Calculated properties

* Cu2PtO2 (space group C2/c): GGA-PBEsol formation energy per atom -0.15 eV atom⁻¹
* trigonal TiSn<sub>3</sub>S<sub>4</sub>Se<sub>4</sub> (space group P3m1, No. 156): PBE+D3(BJ) cell volume per atom 23.2 Å³/atom
* tetragonal TiFePdSi<sub>2</sub> (space group I-4m2, No. 119): GGA-PBE density of electronic states g(E) within roughly 0.2 eV on either side of the Fermi level 0.670 states/eV per atom
* rhombohedral Zr<sub>3</sub>O (space group R32, No. 155): DFT-LDA unit-cell parameter a 5.545 Å, lattice parameter c 30.66 Å, ρ<sub>calc</sub> 7.071 g cm⁻³, average nearest-neighbor distance ⟨d<sub>NN</sub>⟩ 2.228 Å, smallest first-neighbour distance of zirconium 2.227 Å, distance from Zr to its farthest first-shell neighbor 2.235 Å
* Nb2IrCo5 (space group Amm2): GGA-PBEsol ρ<sub>calc</sub> 11.47 g cm⁻³, average nearest-neighbor distance ⟨d<sub>NN</sub>⟩ 2.492 Å, unit-cell parameter a 4.165 Å, unit cell dimension b 5.218 Å, lattice parameter c 8.962 Å, Nb-site bond length averaged over the 12 nearest neighbours 2.602 Å
* smithsonite (zinc carbonate): GGA-PBEsol unit-cell parameter a 4.665 Å, lattice parameter c 14.88 Å, ρ<sub>calc</sub> 4.454 g cm⁻³, average nearest-neighbor distance ⟨d<sub>NN</sub>⟩ 1.456 Å; vs experiment: a = 4.653, c = 15.025 Å (calcite type (smithsonite), 299 K, X-ray diffraction), density = 4398 kg/m³ (293 K)
* orthorhombic In<sub>2</sub>Ga<sub>2</sub>P<sub>3</sub>As (space group Pmm2, No. 25), uniaxially strained by +2% along [100]: GGA-PBEsol electron effective mass m* 0.05 mₑ
* LaGaAs (space group I-4m2), -2% biaxial strain in the (100) plane: GGA-PBEsol density of electronic states g(E) within roughly 0.2 eV on either side of the Fermi level 0.329 states/eV per atom, E<sub>strained</sub> − E<sub>unstrained</sub> 5.341 meV/atom, mean biaxial stress (tension positive) -1.961 GPa
* BiInSb4Te9, sheet, +0.8% biaxial strain in its plane: GGA-PBEsol electron effective mass m* 0.52 mₑ
* ordered ZrS<sub>1.5</sub>Se<sub>0.5</sub>, atomically thin sheet, +1.6% in-plane biaxial strain: LDA+SOC CBM depth below vacuum 6.03 eV
* orthorhombic Al<sub>3</sub>PAs<sub>2</sub> (space group Imm2, No. 44), uniaxially strained by +2% along [100]: GGA-PBE distance from As to its farthest first-shell neighbor 2.485 Å, mean lateral strain ε<sub>lat</sub> -0.494 %
* MgZn3Cd2O6 (space group Cm), +1% biaxial strain in the (100) plane: PW91 orientationally averaged effective hole mass (harmonic average) 0.434 mₑ, E<sub>strained</sub> − E<sub>unstrained</sub> 0.862 meV/atom, mean biaxial stress (tension positive) 1.239 GPa
* Nb4AsP3 (space group C2), +3% shear strain between [001] and [010]: GGA-PBEsol (remark: doubtful) density of electronic states g(E) within roughly 0.2 eV on either side of the Fermi level 0.122 states/eV per atom
* orthorhombic cesium tin bromide: LAK formation energy per atom -1.53 eV atom⁻¹
* TbAs (space group Fm-3m), -2.25% biaxial strain in the (001) plane: GGA-PBEsol ρ<sub>calc</sub> 8.486 g cm⁻³, average nearest-neighbor distance ⟨d<sub>NN</sub>⟩ 2.815 Å, smallest first-neighbour distance of terbium 2.815 Å, distance from Tb to its farthest first-shell neighbor 2.888 Å, out-of-plane strain normal to (001) 0.307 %
* orthorhombic tin dioxide (SnO<sub>2</sub>) (space group Pna2<sub>1</sub>, No. 33): HSE06@PBE calculated min. direct gap 3.700 eV; vs experiment: SnO2 (P42/mnm): band gap = 3.6 eV (bulk)